{"compound": "baddeleyite-type HfO2", "system": "gold replacing hafnium (Au_Hf), net spin 1 μB at charge -2 and 0 μB at charge -3", "method": "r²SCAN", "remark": "it has rearranged away from the named sites; such energies were too low in their lab check", "vertical emission energy if radiative (electron capture at charge -2) [eV]": 0.22, "vertical photoionization energy (electron release from charge -3) [eV]": 3.69}